Computed values

According to MACE-MPA-0 (machine-learned potential), triclinic ordered Cs₂SeTe₀.₅S₁.₅ (P1) has a transverse speed of sound in a polycrystal of 1.144 km/s and an elastic Debye temperature of 111.2 K.